Calculated properties

Within DFT-r2SCAN, an O atom (bonded to 3 In and 1 Zn; 3.21 Å from the defect) at an O vacancy holding one H (charge +1; as H on metal; the missing O was bonded to 3 In and 1 Zn; nearest metals Zn at 1.9 Å, In at 2.2 Å, In at 2.4 Å, In at 2.6 Å and In at 3.5 Å) in In-Ga-Zn oxide (amorphous, 2:1:1 metal atomic ratio) (remark: not checked against measurements; a learned potential made the glass; without the cell's charged background, about 0.2 eV higher per unit of positive charge; with the core hole its sign may differ) is found to have an initial-state O 1s core-level binding energy shift relative to the O average in the defect-free film of 0.02 eV and a change in the atom's initial-state O 1s binding energy on introducing the defect of 0.10 eV. the elementary step W(CH3)2* + * → W(CH3)* + CH3* on W(110) was studied in r2SCAN+rVV10//rev-vdW-DF2 (remark: this method puts whole depositions too far uphill), where its ΔrE for separately adsorbed species equals 0.23 eV. The reaction [C2H5S]* + MoO2Cl2 → Cl* + [C2H5S]MoO2Cl* at a full inhibitor layer of ethanethiol (bound by EtSH → C2H5S* + ½ H2; 5.9 per nm²) on Mo (110), bare (1.54 nm² cell) was studied in rev-vdW-DF2//r2SCAN+rVV10 (remark: not checked against measurements), where its E(adsorbed products) − E(separated reactants) equals -1.13 eV and its reaction energy from the separated reactants to the separated products equals 1.13 eV. the reaction SnH2(NH2)2(g) + e⁻ → SnH2(NH2)(g) + NH2⁺(g) + 2e⁻ was studied in PBE0-D3(BJ)//ωB97X-D3(BJ) (remark: not checked against measurements), where its thermochemical reaction threshold ΔE(0 K) equals 14.09 eV. Within PBEsol ΔSCF on r2SCAN+rVV10 geometries, a Si atom (bonded to O and 3 C) of intact adsorbed SiMe3(OMe) on OH-terminated m-HfO2(-111) (terminal OH: 2.3 nm⁻², bridging OH: 2.3 nm⁻²) (coverage 0.76 per nm²) (remark: its lab check passed, but had no case like this; at best metastable, as a reacted form is lower) is found to have a Si 2p3/2 BE (vs. E_vac of the adsorbate-free surface, one-point calibration to experiment) of 106.48 eV. PH3 adsorbed on Ge(100)-(2×1) with H-Ge-Ge-H surface dimers (one H per dimer atom) (1.28 nm² cell) was studied in transition-state theory on HSE06-D3(BJ)//r2SCAN+rVV10 (remark: not checked against measurements), where its lg(k_des/s⁻¹), molecular desorption, T = 150 °C equals 11.6, its lg(k_des/s⁻¹), molecular desorption, T = 250 °C equals 12.1, its lg(k_des/s⁻¹), molecular desorption, T = 350 °C equals 12.4 and its lg(k_des/s⁻¹), molecular desorption, T = 450 °C equals 12.7. the aqueous cleavage of the Si-O bond of SiF3-OSO2OH (a cluster model of SiO2 in sulfuric acid) by F⁻ (3 further explicit waters, etchant at 1 mol/L, associative path) was studied in PBE0-D3(BJ)/SMD//B3LYP-D4 (remark: this method missed its lab check), where its Gibbs energy change ΔG for forming the prereaction complex from the separated reactants at 25 °C equals -80.2 kJ mol⁻¹, its G_rel of the Si–F bond-forming, H-transfer transition state TS1 (25 °C, zero at separated reactants) equals -72.5 kJ mol⁻¹, its ΔG(INT1, adduct) at 25 °C relative to separated reactants equals -121.5 kJ mol⁻¹, its ΔG(separated reactants → TS2) for Si–O bond formation with transfer of H at 25 °C equals -98.5 kJ mol⁻¹, its ΔG(IM2) relative to isolated reactants (adduct, T = 25 °C) equals -124.9 kJ mol⁻¹ and its Gibbs free energy change for forming the third intermediate (adduct) from the isolated reactants at 25 °C equals -106.1 kJ mol⁻¹. S substituting for one Ru atom 3.9 Å beneath the stepped Ru(10-15) surface was studied in BEEF-vdW on rescaled rev-vdW-DF2 geometries (remark: the same calculation in rev-vdW-DF2 missed its lab check on pure metals), where its S_Ru defect formation energy with chemical potentials from gas-phase H2S minus H2 for S and the elemental solid for Ru equals 1.90 eV. the second transition state in the aqueous cleavage of the Si-O bond of Si(CH2NH2)(OH)2-OSiH3 (a cluster model of a low-k film or a silane's monolayer) by acid hydrolysis with H3O⁺ (3 further explicit waters, etchant at 1 mol/L, associative path; at this point: Si-O breaks and H transfer) was studied in B3LYP-D4/C-PCM, where its Si-O bond distance (bond to the leaving group) equals 1.905 Å and its absolute value of the imaginary frequency equals 580 cm-1. the reaction TiCpCl3* + H* → TiCpCl2* + HCl* on Si-terminated C49-TiSi2(021) (axes a < c < b) was studied in RPBE//rev-vdW-DF2 (remark: this method puts whole depositions too far uphill; the surface itself rearranges), where its ΔrE for separately adsorbed species equals -0.03 eV. Within r2SCAN-D4//ωB97X-D3(BJ), the gas-phase electron–COI2 collision process yielding the CI2⁺ fragment ion, a neutral O atom and 2 free electrons (remark: not checked against measurements) is found to have a thermochemical reaction threshold ΔE(0 K) of 15.42 eV. Nb(OEt)5 adsorbed on hydroxylated α-Al2O3(0001), with 15.3 bridging OH per nm² (coverage 0.73 per nm², intact) was studied in r2SCAN+rVV10, where its shortest bond from adsorbate Nb to surface O equals 2.23 Å, its minimum H-bond length, surface O-H···O (H···acceptor distance) equals 1.74 Å and its largest change in d(Nb–O) from the free to the adsorbed molecule equals 0.056 Å. Within ωB97X-D3(BJ), gaseous C6HF5⁻ (doublet, anion of: pentafluorobenzene) is found to have a Hirshfeld q_min(F) of -0.17 e, a highest Hirshfeld charge on any F atom of -0.11 e, a least positive Hirshfeld partial charge on a single carbon atom bearing no hydrogen of -0.11 e, a maximum Hirshfeld charge on a single C atom with no attached H of -0.01 e, a Hirshfeld charge summed over the atoms of the CH moiety of -0.14 e and a lowest Hirshfeld spin population among the fluorine atoms of 0.01. acetylacetone (enol) adsorbed on Si(100)-(2×1), with one OH and one H on each dimer, and every OH on the same side of the row (coverage 0.85 per nm², reacted: 1 of its O on 1 Si, 1 of its C on 1 Si, inserted into a surface bond, and in the surface 1 Si-Si bond opened) was studied in ωB97M-V//r2SCAN+rVV10 (remark: not checked against measurements; other products may be lower), where its reactive adsorption energy from the gas (negative if exothermic) equals -1.53 eV. V_O with added N near the a-Al2O3/a-In3GaZn2O8 interface (0.4 Å into the amorphous Al2O3 from interface 2) was studied in DFT-r2SCAN (remark: one site in one model; one charge is only metastable; includes a wider rearrangement of the stack; the same calculation in HSE06 missed its lab check), where its E(+2/+1) − EV, with EV of amorphous In3GaZn2O8 equals 1.63 eV. Within ωB97M-V/SMD//B3LYP-D4 with 12 explicit outer waters, aqueous [Ir(NH3)4(H2O)2]³⁺ (octahedral, singlet) is found to have a Σq_IAO(outer H2O) of 0.53 e. A Zn atom (bonded to 4 O at 1.99 to 2.03 Å) in amorphous indium-zinc oxide (1:3 In:Zn) (defect-free, quenched sample 4) was studied in DFT-r2SCAN (remark: such values missed their lab check; a learned potential made the glass), where its ⁶⁷Zn C_Q equals -10.8 MHz and its EFG asymmetry parameter η equals 0.34. Within rev-vdW-DF2, a single H atom bound to the Rh(111) slab already carrying 2.5 C2H5C5H4 fragments per nm² (1.57 nm² cell) is found to have a net Bader charge of the adsorbate of -0.19 e, a ΔΦ (after minus before adsorption) of 0.04 eV and an ω_max of the adsorbate (harmonic) of 1119 cm-1. thermal ALD of Al3Sc on Al/Sc-terminated Al3Sc(111) from Sc(Me-amd)Cp2, then Al(CH3)2Cl, then H2 (doses: 10 Pa for 2 s then 100 Pa for 10 s then 100 Pa for 10 s, with 5 s purges, Me-amd: N,N'-dimethylacetamidinate) was studied in a mean-field microkinetic model on r2SCAN+rVV10//rev-vdW-DF2 (worse than guessing on published processes) (remark: this model missed its lab check; the model has no sink for the precursor's carbon, so any that stays limits growth; saturation is unsure, as dense layers rebuild the surface; no growth of Al3Sc, with solid AlN favoured; that may be false, as this functional puts deposition too far uphill; not yet steady), where its net Al gain per ALD cycle at a substrate temperature of 200 °C equals 0.00 atoms/nm² and its net Sc gain per ALD cycle at a substrate temperature of 200 °C equals 0.00 atoms/nm². Within r2SCAN+rVV10, Hf(OMe)4 adsorbed on bare TiN(100) (coverage 0.86 per nm², intact) is found to have an adsorption-induced deformation energy of the surface of 0.68 eV, an adsorbate strain energy (distortion/interaction analysis) of 2.93 eV, an interaction energy between the deformed adsorbate and the deformed surface of -7.37 eV and a nonlocal dispersion component of E_ads of -0.99 eV. gaseous HSCH2CH2SH⁻ (doublet, in loosely held pieces, anion of: 1,2-ethanedithiol) was studied in ωB97X-D3(BJ) (remark: the ion is at best metastable), where its shortest carbon–sulfur distance equals 1.841 Å, its shortest sulfur–hydrogen distance equals 1.342 Å, its shortest carbon–hydrogen distance equals 1.084 Å and its C–C separation equals 1.476 Å. P42/nmc tetragonal HfO2, Ba on 3.12% of cation sites, compensating O vacancies on 1.56% of O sites (clamped to the polar phase's (001) plane at 0% biaxial strain, in its own lowest orientation, one quasi-random Hf31BaO63 cell) was studied in DFT (LDA) (remark: not checked against measurements; the tetragonal cell is distorted, and is tetragonal only on average), where its minimum pseudocubic lattice parameter equals 4.979 Å, its intermediate pseudocubic lattice parameter equals 5.053 Å and its largest of the three pseudocubic cell lengths equals 5.202 Å. Within HSE06 on r2SCAN+rVV10 geometries, anatase TiO2 with 2 Lu for Ti and 1 O vacancy in 16 formula units (lowest arrangement found, stress-free, space group P1) (remark: not checked against measurements; 4f levels left out) is found to have a calculated electronic band gap of 3.81 eV. Within TASK on r2SCAN+rVV10 geometries, an MFM capacitor at V = 0 (film: Pca21 Hf0.5Zr0.5O2 (001), both electrodes: Mo (110)) (8 cation planes thick, ordered alloy, at -2% biaxial strain, bcc Mo strained to fit the film, abrupt single-domain model, polarization counted from cubic fluorite) (remark: the same calculation in HSE06 missed its lab check) is found to have a conduction-band offset from the electrode Fermi level (P away from the interface) of 2.23 eV, an n-type Schottky barrier with polarisation pointing towards the interface of 2.33 eV, a depth of the valence-band maximum below the electrode Fermi level (P away from the interface) of 3.09 eV and a p-type Schottky barrier with polarisation pointing towards the interface of 3.00 eV. Within CCSD(T)//ωB97X-D3(BJ), the gas-phase dissociative ionization e⁻ + BMeBr2 → BMeBr + Br⁺ + 2 e⁻ (remark: not checked against measurements) is found to have a thermochemical reaction threshold ΔE(0 K) of 16.03 eV. O-site vacancy in 2:1 Ga:Zn amorphous oxide (cation atomic ratio) (mean over samples) was studied in DD-PBE0 (remark: a learned potential made the glass; not checked against measurements), where its long-range migration barrier from the lowest-energy site, charge state +2 equals 1.70 eV. the first transition state in the aqueous cleavage of the Ti-N bond of Ti(OOH)(OH)2-NHTi(OH)3 (a cluster model of titanium nitride in peroxide) by HF with H3O⁺ (3 further explicit waters, etchant at 1 mol/L, its parts already together, a path on which the metal first binds the new group; at this point: Ti-F forms and H transfer) was studied in ωB97M-V/SMD//B3LYP-D4, where its Wiberg bond index of the Ti–N bond to the leaving group equals 0.50, its q_IAO(central Ti) equals 1.48 e, its IAO partial charge of the leaving nitrogen atom equals -0.93 e and its WBI(Ti–F, forming) equals 0.11. gaseous InBr3(SMe2) (name: tribromo(dimethyl sulfide)indium) was studied in ωB97M-V//ωB97X-D3(BJ) (remark: not checked against measurements), where its vertical ionization potential equals 10.09 eV, its vertical first electron affinity equals 0.31 eV, its EA (adiabatic) equals 1.64 eV and its anion vertical detachment energy equals 2.70 eV. Within HSE06 on r2SCAN geometries, a Ga atom (bonded to 5 O; 2.65 Å from the defect) at an O vacancy holding one H (charge -1; as H on metal; the missing O was bonded to 4 Ga; nearest metals Ga at 1.2 Å, Ga at 1.5 Å, Ga at 3.2 Å, Ga at 3.4 Å and Ga at 3.4 Å) in amorphous-phase Ga2O3 (remark: such values missed their lab check; a learned potential made the glass; metals trap two of the electrons, and in HSE06 such forms are almost never as stable as charge +1) is found to have a nuclear quadrupole coupling constant C_Q of ⁷¹Ga of 23.3 MHz. The reaction 1/2 O2(g) → O(surface) on initially bare Cu(100), after adsorbing 1.0 O per nm² (1.01 nm² cell) was studied in rev-vdW-DF2//r2SCAN+rVV10 (remark: r2SCAN+rVV10 missed its lab check), where its ΔEr averaged over coverage from 0 to this value equals -2.00 eV. the gas-phase protolysis SiH(CH3)3 + HCOOH → Si(CH3)3(OCHO) + H2 was studied in transition-state theory with Eckart tunneling on CCSD(T)//ωB97X-D3(BJ) (remark: the same calculation in ωB97M-V missed its lab check on rates), where its log10 k at 100 °C (high-pressure limit, k in cm³ molecule⁻¹ s⁻¹) equals -31.7, its log10 k at 200 °C (high-pressure limit, k in cm³ molecule⁻¹ s⁻¹) equals -28.1, its log10 k at 300 °C (high-pressure limit, k in cm³ molecule⁻¹ s⁻¹) equals -25.7 and its log10 k at 400 °C (high-pressure limit, k in cm³ molecule⁻¹ s⁻¹) equals -24.0. ZrCuGa in P63/mmc, #194 (r2SCAN structure) was studied in HSE06 + Boltzmann transport with a constant mean free path (remark: not checked against measurements; the lattice has imaginary phonons at 295 K in one or more functionals), where its transverse orbital magnetoresistance ratio averaged over three axes for field times mean free path of 100 T nm equals 1.4 %, its transverse orbital magnetoresistance ratio averaged over three axes for field times mean free path of 1000 T nm equals 39 %, its longitudinal orbital MR (three-axis average, field × mean free path = 100 T nm) equals 0.73 % and its longitudinal orbital MR (three-axis average, field × mean free path = 1000 T nm) equals 17 %.